Computed values

- TiMnRuRh (F-43m): r²SCAN with spin–orbit coupling magnetocrystalline anisotropy K -0.33 MJ/m³, E_MCA -0.12 meV per magnetic atom
- K₂MnBr₄Cl₂ (I4/mmm): r²SCAN with spin–orbit coupling magnetocrystalline anisotropy K 0.43 MJ/m³, E_MCA 0.67 meV per magnetic atom
- Ca₂BiF (P2₁/c), point defect F_Bi: DD-RSH-CAM (remark: further charges may be stable) (+1/+2) CTL above the VBM 0.72 eV, (+1/+2) CTL below the CBM 1.03 eV, (0/+1) CTL above the VBM 1.28 eV, (0/+1) CTL below the CBM 0.47 eV
- Y₃MnInS₇ (P6₃): r²SCAN with spin–orbit coupling magnetocrystalline anisotropy K -0.058 MJ/m³, E_MCA -0.095 meV per magnetic atom
- interface between VN and AlAs(001): DFT (r2SCAN) areal energy density of the interface 1.10 J m-2
- rhombohedral GeSb₂Te₄(0001)/rhombohedral GaGeTe(0001) heterojunction: r²SCAN+rVV10 with HSE06 band edges (remark: this method missed its lab check) hole barrier from the film into the substrate 0.25 eV, electron barrier from the substrate into the film -0.42 eV
- Mn2TeS6 (C2/m): r²SCAN with spin–orbit coupling magnetocrystalline anisotropy K 0.083 MJ/m³, E_MCA 0.048 meV per magnetic atom
- wurtz-stannite Cu₂CdSiS₄: GW (G₀W₀@r²SCAN) calculated direct band gap 2.35 eV, calculated E_gap with SO coupling 2.34 eV, calculated smallest direct gap including spin–orbit coupling (SOC) 2.34 eV [experimental value: band gap = 2.45 eV (orthorhombic)]